Calculated properties

GGA-PBEsol gives Sn3Si2 (Cm) (remark: doubtful: the gap is so narrow that the bands may be crossed or inverted) a calculated direct gap E$_g$,dir of 0.178 eV.
GGA-PBE gives ScInS$_2$Se (#10) (remark: doubtful: it includes the strain energy of another functional's geometry) a ΔE$_f$ of -0.97 eV/atom.
GGA-PBEsol predicts that a freestanding sheet of WSeTe (biaxial strain ε$_∥$ = +1%) has a conduction-band effective mass of 0.35 mₑ.
revTPSS predicts that Bi$_2$ScFeO$_6$ (#8) has a calculated band gap E$_g$ of 0.98 eV.
GGA-PBEsol gives Hf$_2$SnSiO$_8$ (#119) a conduction-band effective mass of 0.54 mₑ.
GFN1-xTB (tight binding) predicts that CuBr2 (P4/mmm) has a density of states N(E) averaged over approximately E$_F$ ± 0.2 eV of 0.507 states/eV per atom, an average Fermi velocity of 4.109 10⁵ m/s, a C11 of 152.0 GPa, a C12 of 46.25 GPa, a C13 of 1.65 GPa and a C33 of 21.36 GPa.
MS2 predicts that a sheet of GaTe has an E$_{vac}$ − E$_{VBM}$ of 5.50 eV.
PET-OMAD-S (machine-learned potential) predicts that ZnIn$_2$Se$_4$ (zinc indium selenide) (#82) has a frequency of the lowest Γ-point optical mode (negative values denote imaginary frequencies) of 64.82 cm⁻¹.
SevenNet-l3i5 (machine-learned potential) gives Cs2TiPAs (Immm) an atomic volume of 46.3 Å^3/atom.
GGA-PBEsol gives AlTaO4 (Cmmm) a conduction-band effective mass of 0.82 mₑ.
GGA-PBEsol gives ilmenite-type LN (-2.4% (0001) biaxial strain) a strain along the (0001) plane normal of 0.914 %.
PET-OMAD-S (machine-learned potential) predicts that Ta$_3$V (#10) (+1.6% biaxial strain parallel to (001), zero out-of-plane strain) has an energy relative to the unstrained structure of 9.285 meV per atom and an average in-plane stress (σ$_{xx}$ + σ$_{yy}$)/2 (tensile > 0) of 5.409 GPa.